Calculated properties

BaMnP2S8 (P-3) by DFT (PBEsol) (remark: without LO-TO splitting) => maximum zone-center phonon frequency (no LO-TO splitting) 583 cm⁻¹
ordered W<sub>0.5</sub>Mo<sub>0.5</sub>Ru<sub>3</sub> (No. 164) by PET-OMAD-S (machine-learned potential) (remark: without LO-TO splitting) => maximum zone-center phonon frequency (no LO-TO splitting) 265 cm⁻¹
Sn<sub>5</sub>Mo (No. 140) by PET-OMat-S (machine-learned potential) (remark: without LO-TO splitting) => maximum zone-center phonon frequency (no LO-TO splitting) 221 cm⁻¹
AlZn<sub>3</sub>Sc<sub>2</sub> (No. 194) by DFT (PBEsol) (remark: without LO-TO splitting) => maximum zone-center phonon frequency (no LO-TO splitting) 333 cm⁻¹
NiB4 (R-3m) by PET-OMat-S (machine-learned potential) (remark: without LO-TO splitting) => maximum zone-center phonon frequency (no LO-TO splitting) 914 cm⁻¹
In<sub>6</sub>Ag<sub>3</sub>Sr<sub>2</sub> (No. 189) by PET-MAD-S 1.6 (machine-learned potential) (remark: without LO-TO splitting) => maximum zone-center phonon frequency (no LO-TO splitting) 161 cm⁻¹
Al<sub>3</sub>CuNi<sub>3</sub> (No. 160) by EAM (force field) (remark: doubtful: it relaxed to a cell whose proportions differ from the given one's by over 8%; without LO-TO splitting) => maximum zone-center phonon frequency (no LO-TO splitting) 298 cm⁻¹
Sn<sub>4</sub>Ir (No. 125) by r2SCAN meta-GGA (remark: without LO-TO splitting) => maximum zone-center phonon frequency (no LO-TO splitting) 165 cm⁻¹
Zr3Ir2NiZnAl2 (Amm2) by DFT (PBEsol) (remark: without LO-TO splitting) => maximum zone-center phonon frequency (no LO-TO splitting) 307 cm⁻¹
Al<sub>2</sub>GaMn (No. 139) by DFT (PBEsol) (remark: without LO-TO splitting) => maximum zone-center phonon frequency (no LO-TO splitting) 391 cm⁻¹
RbK5As2 (P3m1) by PET-OMAD-S (machine-learned potential) (remark: without LO-TO splitting) => maximum zone-center phonon frequency (no LO-TO splitting) 133 cm⁻¹
TaGaBaO<sub>5</sub> (No. 15) by SevenNet-l3i5 (machine-learned potential) (remark: without LO-TO splitting) => maximum zone-center phonon frequency (no LO-TO splitting) 853 cm⁻¹
Au5Ag2Cu (I4/mmm) by PET-OMAD-S (machine-learned potential) (remark: without LO-TO splitting) => maximum zone-center phonon frequency (no LO-TO splitting) 160 cm⁻¹
CoCuInBi (Pmc21) by DFT (PBEsol) (remark: without LO-TO splitting) => maximum zone-center phonon frequency (no LO-TO splitting) 218 cm⁻¹
Mg6PtAg2 (P-3m1) by EAM (force field) (remark: without LO-TO splitting) => maximum zone-center phonon frequency (no LO-TO splitting) 309 cm⁻¹
Cd2SnSiAs4 (I-4) by PET-OMat-S (machine-learned potential) (remark: without LO-TO splitting) => maximum zone-center phonon frequency (no LO-TO splitting) 352 cm⁻¹
Sc<sub>2</sub>Sr<sub>2</sub>BaO<sub>6</sub> (No. 139) by rigid-ion Morse (force field) (remark: without LO-TO splitting) => maximum zone-center phonon frequency (no LO-TO splitting) 752 cm⁻¹
ZrNi<sub>2</sub>Ge<sub>2</sub> (No. 139) by DFT (PBEsol) (remark: without LO-TO splitting) => maximum zone-center phonon frequency (no LO-TO splitting) 304 cm⁻¹
Ge9C (R3m) by PET-OMAD-S (machine-learned potential) (remark: without LO-TO splitting) => maximum zone-center phonon frequency (no LO-TO splitting) 610 cm⁻¹
Co<sub>4</sub>LaCaP<sub>4</sub> (No. 123) by DFT (PBEsol) (remark: without LO-TO splitting) => maximum zone-center phonon frequency (no LO-TO splitting) 379 cm⁻¹
AgYSrSSe<sub>2</sub> (No. 63) by DFT (PBEsol) (remark: without LO-TO splitting) => maximum zone-center phonon frequency (no LO-TO splitting) 258 cm⁻¹
MgHg2Zn2Se5 (I-4m2) by MACE-MPA-0 (machine-learned potential) (remark: without LO-TO splitting) => maximum zone-center phonon frequency (no LO-TO splitting) 282 cm⁻¹
AlPd<sub>3</sub> (No. 140) by PET-OMat-S (machine-learned potential) (remark: without LO-TO splitting) => maximum zone-center phonon frequency (no LO-TO splitting) 300 cm⁻¹
Zn<sub>2</sub>Co<sub>5</sub>Mn (No. 139) by r2SCAN meta-GGA (remark: without LO-TO splitting) => maximum zone-center phonon frequency (no LO-TO splitting) 297 cm⁻¹